cubic Laves phase HoPt2 by r²SCAN → shear modulus 81.8 GPa, Young's modulus 214 GPa, Poisson ratio 0.31, density 16.7 g/cm³, hydrostatic bulk modulus 184 GPa, universal anisotropy index 0.30
AgZnPS4 [I-4] by r²SCAN → shear modulus 16.4 GPa, Young's modulus 43.5 GPa, Poisson ratio 0.32, density 3.54 g/cm³, hydrostatic bulk modulus 40.4 GPa, universal anisotropy index 0.80; vs measured: AgZnPS4 (orthorhombic, Pna21): density = 3.829 g/cm³ (calculated from X-ray cell)
La8RuAg2C [P-1, triclinic] by r²SCAN → shear modulus 14.3 GPa, Young's modulus 38.0 GPa, Poisson ratio 0.33, density 6.46 g/cm³, hydrostatic bulk modulus 36.0 GPa, universal anisotropy index 0.37
MnFe3Sn2(PO4)6 [R3, rhombohedral] by r2SCAN+U → shear modulus 50.9 GPa, Young's modulus 136 GPa, Poisson ratio 0.33, density 3.86 g/cm³, hydrostatic bulk modulus 132 GPa, universal anisotropy index 0.22
Zr2RuPt3Si4 [P-4m2] by r²SCAN → shear modulus 72.4 GPa, Young's modulus 193 GPa, Poisson ratio 0.34, density 10.2 g/cm³, hydrostatic bulk modulus 197 GPa, universal anisotropy index 0.43
BaIrO3 [P63mc, hexagonal] by r²SCAN → shear modulus 14.2 GPa, Young's modulus 39.8 GPa, Poisson ratio 0.40, density 8.51 g/cm³, hydrostatic bulk modulus 67.8 GPa, universal anisotropy index 70; vs measured: BaIrO3 (9R, C2/m): density = 8.84 g/cm³ (crystallographic density)
Pd4Cu3Ge2 [C2/m] by r²SCAN → shear modulus 48.7 GPa, Young's modulus 133 GPa, Poisson ratio 0.37, density 10.3 g/cm³, hydrostatic bulk modulus 164 GPa, universal anisotropy index 1.6
Ba2PtIn2 [C2/m, monoclinic] by r²SCAN → shear modulus 12.7 GPa, Young's modulus 33.7 GPa, Poisson ratio 0.33, density 7.06 g/cm³, hydrostatic bulk modulus 31.6 GPa, universal anisotropy index 1.5
GdRu2Ge2 [I4/mmm, tetragonal] by r²SCAN → shear modulus 67.2 GPa, Young's modulus 174 GPa, Poisson ratio 0.30, density 9.41 g/cm³, hydrostatic bulk modulus 143 GPa, universal anisotropy index 0.15
Ba4Ge3S9Cl2 [P63, hexagonal] by r2SCAN+rVV10 → shear modulus 13.1 GPa, Young's modulus 34.2 GPa, Poisson ratio 0.30, density 3.74 g/cm³, hydrostatic bulk modulus 28.9 GPa, universal anisotropy index 0.24
Y3Fe2Si3 [Cmcm, orthorhombic] by r²SCAN → shear modulus 68.6 GPa, Young's modulus 165 GPa, Poisson ratio 0.20, density 5.09 g/cm³, hydrostatic bulk modulus 92.1 GPa, universal anisotropy index 0.34
LiSr2ReN4 [P21/m, monoclinic] by r²SCAN → shear modulus 45.0 GPa, Young's modulus 114 GPa, Poisson ratio 0.27, density 5.92 g/cm³, hydrostatic bulk modulus 81.8 GPa, universal anisotropy index 0.51
SmNi4Si [Cmmm] by r²SCAN → shear modulus 72.4 GPa, Young's modulus 189 GPa, Poisson ratio 0.31, density 8.42 g/cm³, hydrostatic bulk modulus 163 GPa, universal anisotropy index 0.20
Mg6ZrBi [Amm2, orthorhombic] by r²SCAN → shear modulus 25.3 GPa, Young's modulus 64.7 GPa, Poisson ratio 0.28, density 4.03 g/cm³, hydrostatic bulk modulus 48.4 GPa, universal anisotropy index 1.8
Zr2CuAl2 [C2/m, monoclinic] by r²SCAN → shear modulus 69.0 GPa, Young's modulus 174 GPa, Poisson ratio 0.26, density 5.52 g/cm³, hydrostatic bulk modulus 120 GPa, universal anisotropy index 0.44
TiCrGe [Pnma, orthorhombic] by r²SCAN → shear modulus 79.8 GPa, Young's modulus 195 GPa, Poisson ratio 0.22, density 6.29 g/cm³, hydrostatic bulk modulus 114 GPa, universal anisotropy index 0.67